Formula & Symmetry & Method & Density of states within about 0.2 eV of the Fermi level [states/eV per atom] \\
\hline
LaNi2Si2 & I4/mmm & vdW-DF-cx & 0.790 \\